Within r²SCAN+rVV10, a free-standing (100) film of 6 cation layers cut from antipolar orthorhombic (Pbca) Hf0.5Zr0.5O2 (indexed on a 10.0 × 5.2 × 5.1 Å cell, Hf and Zr in alternate planes, with 2 × (O replaced by NH) on each face per 27 Å² cell) (remark: not checked against measurements) is found to have a surface stress σ<sub>s</sub> parallel to the 5.06 Å side of the cell (+ tensile, − compressive) of -5.59 N/m, a surface stress τ transverse to the 5.06 Å unit-cell edge (τ > 0 tensile) of -1.15 N/m and an absolute value of the shear surface stress τ<sub>xy</sub> with x parallel to the 5.06 Å lattice vector of 0.00 N/m.

Within r²SCAN+rVV10, a polar o-phase (Pca21) ZrO<sub>2</sub> (100) film with 6 layers of metal ions and vacuum on both sides (26 Å² surface cell with 1 × (3 O removed, 2 N substituted in) on each side, polar along [001]) (remark: not checked against measurements) is found to have a surface stress σ<sub>s</sub> parallel to the 5.06 Å side of the cell (+ tensile, − compressive) of -4.02 N/m, a surface stress τ transverse to the 5.06 Å unit-cell edge (τ > 0 tensile) of -3.12 N/m and an absolute value of the shear surface stress τ<sub>xy</sub> with x parallel to the 5.06 Å lattice vector of 2.72 N/m.